DFT results

[r2SCAN] As3 Ga1 In3 P1 (P1): volume per atom = 26.3 Å3/atom
[r2SCAN+rVV10] Ag3 Sn1 (Pm3̄m), Li on the Ag site, 1 of 24 replaced (remark: doubtful): D(E) averaged from about 0.4 eV below to about 0.4 eV above EF = 0.272 states/eV per atom
[r2SCAN] Pd5Se8 (I-4m2), neutral Pd vacancy (6-fold site), 26-atom cell, Pd-rich: energy of formation = 2.25 eV
[SevenNet-l3i5 (machine-learned potential)] Ta4InPbC2 (Amm2): volume per atom = 16.1 Å3/atom